Computed values

PBEsol gives Cd2Zn2SSe3 (Pm) a conduction-band effective mass of 0.09 m_0.
LAK predicts that Sc2TaNbO8 (P2, No. 3) has a conduction-band effective mass of 2.19 m_0.